DFT results

Pt6Zn5Ga (space group #71) was studied in DFT (r2SCAN), where its hyperbolic window width equals 0.00 eV and its mean imaginary part of the interband dielectric function from 800 to 2500 nm equals 14.